Q: What does PBEsol give for the band of the Si-H stretch of SiH3 bonded to N (2 modes per cell) at the reacting site after the step N-H* + SiH3(NiPr2) → N-SiH3* + HNiPr2 on β-Si$_3$N$_4$(0001) with NH$_2$ and NH coverages of 6.0 and 6.0 nm⁻² (1.5 nm² cell) (remark: such values missed their lab check in r2SCAN+rVV10; the product may have lower forms)?
A: The harmonic band position averaged over modes with intensities as weights is 2120 cm^-1.